Crystal	Space group	Method	Incompressibility [GPa]
Mn$_{2}$Co$_{3}$Si	Cmmm	r2SCAN	210